- NbWTe3S, isolated sheet: LDA (remark: doubtful: it includes the strain energy of another functional's geometry) alloy formation energy referenced to the corresponding W2Te3S and Nb2Te3S sheets 22.31 meV atom⁻¹